Computed values

Q: What does DD-PBE0 give for H at an interstitial site in low-density amorphous InGaZnO4, ρ = 5.24 g cm⁻³ (168-atom supercell, sample 8) (remark: a learned potential made the glass; the activation energy is too high, to judge by measurements)?
A: The long-range migration barrier from the deepest site (charge +1) is 1.71 eV.